Compound & Space group & Case & Functional & N↑ − N↓ in the atom's Voronoi cell [electrons] \\
\hline
diamond cubic elemental silicon & Fd-3m & Ir$_{Si}$, charge 0, spin 1/2, about C3v symmetry, nucleus: Si with 4 Si at 2.35 to 2.36 Å, 7.62 Å from the atom with the most spin, mean of 3 alike & r2SCAN on HSE06 geometries & 0.009 \\